DFT results

r2SCAN+rVV10 predicts that the reaction SiHCl3(g) → SiCl3* + H* (dissociative adsorption) at the two atoms of one dimer (bare Si and bare Si) on otherwise chlorine-covered, 2×1-reconstructed (001) surface of silicon (periodic cell with a 2.36 nm² cross section) has a zero-point vibrational energy (ZPVE) correction to the barrier from the adsorbed state of -0.03 eV, a ΔZPE‡ relative to the separated reactants of -0.02 eV, a ZPE correction to the pre-reaction adsorption energy of 0.01 eV and a zero-point correction to the reaction energy (from the separated reactants to the product) of 0.02 eV. r2SCAN+rVV10 gives the reaction O-H* + SiH(NMe2)3 → O-Si(NMe2)3* + H2 (first ligand exchange) on α-cristobalite SiO2(101) surface with a single-silanol density of 4.9 nm⁻² (1.63 nm² slab cell) a ZPE contribution to the surface reaction barrier Ea, referenced to the adsorbed reactant of -0.10 eV, a zero-point correction to ETS, with the separated reactants as the zero of energy of -0.11 eV, a ZPE correction to the adsorption energy of the unreacted adsorbed state of -0.01 eV and a ΔE_ZPE of the overall reaction, from separated reactants to separated products of -0.23 eV. r2SCAN+rVV10 gives the reaction Cl* + H* → HCl(g) (recombinative desorption) at neighbouring atoms of two dimers in one row (Si-Cl and Si-H) on otherwise clean Si(001)-2×1, with one Sn atom in the nearest like top site that isn't bonded to the site (2.36 nm² cell) (remark: the saddle may be that of another motion) a zero-point correction to the activation barrier of -0.05 eV. r2SCAN+rVV10 gives the reaction H* + H* → H2(g) (recombinative desorption) at the two atoms of one dimer (Si-H and Si-H) on otherwise clean Si(001)-2×1, with one Ge atom in the nearest like top site that isn't bonded to the site (2.36 nm² cell) a zero-point correction to the activation barrier of -0.10 eV and a difference in zero-point energy between the separated products and the reactant state (products minus reactant) of -0.16 eV. r2SCAN+rVV10 predicts that the etch step (*N)2(*NH)SiCl + HF(g) + H2O(g) → (*N)2(*NH)SiF + HCl(g) + H2O(g) (HF replacing Cl, with H2O as the proton's relay) on NH2/NH-terminated β-Si3N4(0001) (6.0 NH2/nm², 6.0 NH/nm²) (periodic slab with a lateral area of 1.50 nm²) has a zero-point contribution to the activation barrier measured from the adsorbed reactant of -0.04 eV, a ZPE correction to ETS (referenced to the separated reactants) of 0.13 eV, a zero-point energy correction to the co-adsorption energy of the two reactant molecules of 0.18 eV and a ZPE contribution to the overall reaction energy (reactants and products both separated) of -0.03 eV. r2SCAN+rVV10 gives the reaction H2(g) + Cl* → H* + HCl(g) (exchange with a surface group; the two bonds swap partners) at a surface Ge atom on Cl-passivated Ge(111) (1.25 nm² slab cell) a ZPE contribution to the surface reaction barrier Ea, referenced to the adsorbed reactant of 0.03 eV, a zero-point correction to ETS, with the separated reactants as the zero of energy of 0.06 eV, a ZPE correction to the adsorption energy of the unreacted adsorbed state of 0.03 eV and a ΔE_ZPE of the overall reaction, from separated reactants to separated products of 0.08 eV. r2SCAN+rVV10 gives the reaction OH* → O* + H* (decomposition of an adsorbed fragment; the group's H moves to a surface N atom that is three or more bonds from its site, and its O atom bonds to a surface Ga atom that is two bonds from its site) at two bonded surface atoms (Ga-OH and N-H) on otherwise clean GaN(11-20) (periodic cell with a 1.14 nm² cross section) a zero-point correction to the activation barrier (from the start of the path) of -0.10 eV and a zero-point correction to the reaction energy of 0.01 eV. r2SCAN+rVV10 predicts that the reaction C2H4(g) → C2H4* (addition to dangling bonds; one C atom bonds to each site) at an atom of a step's edge and the lower terrace's nearest (bare C and bare Si) on stepped 4H-SiC(0001) surface with bilayer steps, H-terminated except at the reaction site (2.62 nm² slab cell) has a ZPE contribution to the surface reaction barrier Ea, referenced to the adsorbed reactant of 0.02 eV, a zero-point correction to ETS, with the separated reactants as the zero of energy of 0.03 eV, a ZPE correction to the adsorption energy of the unreacted adsorbed state of 0.01 eV and a ZPE contribution to the overall reaction energy, from the separated reactants to the product of 0.18 eV.